ordered Sn$_{0.5}$Ge$_{0.5}$ (R-3m, #166), neutral vacancy on the Ge sublattice (V$_{\mathrm{Ge}}$), 28-atom supercell, Sn-rich conditions by SCAN (remark: doubtful: it includes the strain energy of another functional's geometry) => E$_{f}$ 2.26 eV
HfN$_{4}$Nb$_{3}$ (P-6m2, #187), neutral vacancy on the N sublattice (V$_{\mathrm{N}}$) (next to 6 Nb), 32-atom supercell, referenced to the pure elements by MACE-MPA-0 (machine-learned potential) => E$_{f}$ 1.92 eV
As$_{5}$In$_{6}$P (P3m1, #156), neutral vacancy on the In sublattice (V$_{\mathrm{In}}$) (site 1 of 6), 36-atom supercell, referenced to the pure elements by PBE => E$_{f}$ 3.23 eV
Ge$_{2}$NbO$_{8}$Sc (I-4, #82), neutral vacancy on the O sublattice (V$_{\mathrm{O}}$) (site 2 of 2), 24-atom supercell, referenced to the pure elements by MACE-MPA-0 (machine-learned potential) => E$_{f}$ 3.40 eV
CdMgS$_{4}$Zn$_{2}$ (Pm, #6), neutral vacancy on the S sublattice (V$_{\mathrm{S}}$) (next to 1 Cd, 2 Mg and 1 Zn), 32-atom supercell, referenced to the pure elements by PET-OMAD-S (machine-learned potential) => E$_{f}$ 3.33 eV
BiGeSb$_{3}$Te$_{7}$ (P3m1, #156), neutral Ge interstitial (Ge$_{\mathrm{i}}$), 36-atom supercell, referenced to the pure elements by SevenNet-0 (machine-learned potential) (remark: doubtful: it includes the strain energy of another functional's geometry) => E$_{f}$ 0.47 eV
AlAs$_{3}$Ga$_{5}$P$_{3}$ (Pm, #6), neutral vacancy on the As sublattice (V$_{\mathrm{As}}$) (site 2 of 3), 24-atom supercell, referenced to the pure elements by RPBE+D3 (remark: doubtful: it includes the strain energy of another functional's geometry) => E$_{f}$ 3.28 eV
orthorhombic PdSe2 (Pbca), neutral Se-on-Pd antisite, 24-atom cell, Pd-rich by rVV10 => E$_{f}$ 2.20 eV
Al$_{2}$GaN$_{3}$ (P-3m1, #164), neutral N interstitial (N$_{\mathrm{i}}$), 24-atom supercell, referenced to the pure elements by LDA => E$_{f}$ 4.77 eV
Cs2ClI (R-3m), neutral Cl interstitial, 28-atom cell, from the pure elements by r2SCAN (remark: doubtful: it includes the strain energy of another functional's geometry) => E$_{f}$ 0.78 eV
S$_{4}$TiV (P-3m1, #164), neutral vacancy on the vanadium sublattice (v$_{\mathrm{V}}$), -2.4% biaxial (0001) strain, 24-atom supercell, elemental reference states by PBE+D3(BJ) => E$_{f}$ 4.97 eV
Ba$_{2}$Cu$_{2}$LaO$_{8}$Ta (P4/mmm, #123), neutral vacancy on the Ba sublattice (V$_{\mathrm{Ba}}$), 28-atom supercell, referenced to the pure elements by PBE => E$_{f}$ 7.25 eV
MoS$_{4}$Ti (P-6m2, #187), neutral vacancy on the S sublattice (V$_{\mathrm{S}}$) (next to 3 Mo), 24-atom supercell, referenced to the pure elements by LDA (remark: doubtful: it includes the strain energy of another functional's geometry) => E$_{f}$ 3.62 eV
SbIn2As3 (P-6m2), neutral In-on-Sb antisite, 24-atom cell, from the pure elements by WC (remark: doubtful: it includes the strain energy of another functional's geometry) => E$_{f}$ -0.41 eV
Hf2SnS6, neutral Hf vacancy in a sheet, 27-atom cell, from the pure elements by RPBE (remark: doubtful: it includes the strain energy of another functional's geometry) => E$_{f}$ 6.78 eV
Ti2PtNiSi2 (Pmn21), neutral Ni-on-Si antisite (next to 1 Ni, 3 Pt and 5 Ti), 24-atom cell, from the pure elements by PBEsol => E$_{f}$ 2.22 eV
ordered Hf$_{0.5}$Zr$_{0.5}$O$_{2}$ (Pc, #7), neutral vacancy on the O sublattice (V$_{\mathrm{O}}$) (site 4 of 4), 24-atom supercell, referenced to the pure elements by PBEsol => E$_{f}$ 6.46 eV
C15 Mo$_{2}$Zr, neutral vacancy on the Mo sublattice (V$_{\mathrm{Mo}}$), 24-atom supercell, Mo-rich conditions by r2SCAN+rVV10 (remark: doubtful: it includes the strain energy of another functional's geometry) => E$_{f}$ 3.79 eV
β-N$_{4}$Si$_{3}$, neutral Li interstitial (Li$_{\mathrm{i}}$), 28-atom supercell, Si-rich conditions by r2SCAN+rVV10 (remark: doubtful: it includes the strain energy of another functional's geometry) => E$_{f}$ 2.44 eV
Si$_{8}$TaW$_{3}$ (Fmmm, #69), neutral vacancy on the W sublattice (V$_{\mathrm{W}}$) (site 1 of 2), 24-atom supercell, referenced to the pure elements by PBEsol (remark: doubtful: it includes the strain energy of another functional's geometry) => E$_{f}$ 4.39 eV
Bi$_{2}$GeSe$_{2}$Te$_{2}$ (R3m, #160), neutral Te on the Se site (Te$_{\mathrm{Se}}$) (6-fold site), 28-atom supercell, referenced to the pure elements by rev-vdW-DF2 => E$_{f}$ 0.51 eV
SnGeO2 (P4/nmm), neutral Cu interstitial, 32-atom cell, from the pure elements by r2SCAN+rVV10 => E$_{f}$ 2.66 eV
BiSb3Te6, neutral Te vacancy (site 4 of 6) in a sheet, 20-atom cell, from the pure elements by PBE (remark: doubtful: it includes the strain energy of another functional's geometry) => E$_{f}$ 1.55 eV
O$_{9}$Pb$_{3}$Ti$_{2}$Zr (P4mm, #99), neutral vacancy on the Pb sublattice (V$_{\mathrm{Pb}}$) (site 3 of 3), 30-atom supercell, referenced to the pure elements by LDA (remark: doubtful: it includes the strain energy of another functional's geometry) => E$_{f}$ 5.27 eV
W4S5Se3 (P3m1), neutral Se vacancy (site 3 of 3), 36-atom cell, from the pure elements by PBE+D3(BJ) => E$_{f}$ 2.69 eV
ordered Si$_{0.5}$Sn$_{0.5}$ (Cm, #8), neutral O interstitial (O$_{\mathrm{i}}$), 30-atom supercell, Si-rich conditions by AM05 (remark: doubtful: it includes the strain energy of another functional's geometry) => E$_{f}$ -3.48 eV
Cd$_{2}$MgO$_{6}$Zn$_{3}$ (C2, #5), neutral vacancy on the Zn sublattice (V$_{\mathrm{Zn}}$) (site 1 of 2), 36-atom supercell, referenced to the pure elements by revPBE+D3(BJ) (remark: doubtful: it includes the strain energy of another functional's geometry) => E$_{f}$ 5.81 eV
rock-salt ZnO (Fm-3m), neutral H interstitial, 32-atom cell, Zn-rich by AM05 (remark: doubtful: it includes the strain energy of another functional's geometry) => E$_{f}$ 1.62 eV
ordered Sn$_{0.25}$Si$_{0.25}$Ge$_{0.5}$ (Pmn2$_{1}$, #31), neutral vacancy on the Sn sublattice (V$_{\mathrm{Sn}}$), 32-atom supercell, referenced to the pure elements by PBE (remark: doubtful: it includes the strain energy of another functional's geometry) => E$_{f}$ 1.89 eV
GeHfO$_{4}$ (Cmmm, #65), neutral Ge on the Hf site (Ge$_{\mathrm{Hf}}$), -0.8% biaxial epitaxial strain on (010) (ordered-phase indexing), 24-atom simulation cell, elemental phases as reference by MACE-MPA-0 (machine-learned potential) => E$_{f}$ 5.57 eV
ordered Ge$_{0.75}$Si$_{0.25}$O$_{2}$ (C2, #5), neutral vacancy on the Ge sublattice (V$_{\mathrm{Ge}}$) (site 2 of 2), 24-atom supercell, referenced to the pure elements by r2SCAN => E$_{f}$ 9.22 eV
Ga (Cmce, #64), neutral vacancy (V$_{\mathrm{Ga}}$), 32-atom supercell, referenced to the pure elements by PBE (remark: doubtful) => E$_{f}$ 0.65 eV